DFT results

Formula  System  Functional  Remark  Result
a 3-atom Al cluster on a free monolayer of MoS2, with one top S in 16 missing  lowest flat-lying form  r2SCAN+rVV10  the flat form isn't level  shortest Al-Al distance within the cluster 2.63 Å; shortest distance to a surface S atom 2.43 Å; net Bader charge on the cluster 2.52 e; net Hirshfeld spin moment on the cluster 0.6 μB; adhesion energy against the free cluster frozen in this shape (positive if bound) 5.17 eV
Al_3 on clean MgO(100)  minimum-energy piled-up or vertical arrangement  r2SCAN+rVV10  -  shortest Al-Al distance within the cluster 2.52 Å; shortest distance to a surface O atom 1.89 Å; net Bader charge on the cluster 0.27 e; net Hirshfeld spin moment on the cluster 0.5 μB; adhesion energy against the free cluster frozen in this shape (positive if bound) 2.71 eV
a 5-atom Al cluster on Ag(111)  lowest heaped or upright form  r2SCAN+rVV10  -  shortest Al-Al distance within the cluster 2.58 Å; shortest distance to a surface Ag atom 2.53 Å; net Bader charge on the cluster 2.41 e; net Hirshfeld spin moment on the cluster 0.0 μB; adhesion energy against the free cluster frozen in this shape (positive if bound) 7.23 eV
cluster of 5 Al atoms on the bare monoclinic HfO2(-111) surface  minimum-energy piled-up or vertical arrangement  r2SCAN+rVV10  -  shortest Al-Al distance within the cluster 2.50 Å; shortest distance to a surface O atom 1.79 Å; net Hirshfeld spin moment on the cluster 0.6 μB; adhesion energy against the free cluster frozen in this shape (positive if bound) 5.71 eV